DFT results

## ScAuAs2 in P4/nmm, no. 129
r²SCAN results
imaginary part of the interband dielectric function at 3 eV: 18
imaginary part of the interband dielectric function at 5 eV: 7.8

## ScHfRu2 in Fm-3m, no. 225
r²SCAN results
imaginary part of the interband dielectric function at 0.5 eV: 29
imaginary part of the interband dielectric function at 0.75 eV: 16
imaginary part of the interband dielectric function at 1 eV: 5.6
imaginary part of the interband dielectric function at 1.25 eV: 5.1
imaginary part of the interband dielectric function at 1.5 eV: 14
imaginary part of the interband dielectric function at 2 eV: 18

## PdPt2Sn4 in C2/m, no. 12
r²SCAN results
imaginary part of the interband dielectric function at 0.5 eV: 70
imaginary part of the interband dielectric function at 0.75 eV: 55
imaginary part of the interband dielectric function at 1 eV: 36
imaginary part of the interband dielectric function at 1.25 eV: 29
imaginary part of the interband dielectric function at 1.5 eV: 25
imaginary part of the interband dielectric function at 2 eV: 21

## Cr2MnCo in F-43m, no. 216
r²SCAN results
imaginary part of the interband dielectric function at 3 eV: 27
imaginary part of the interband dielectric function at 5 eV: 8.4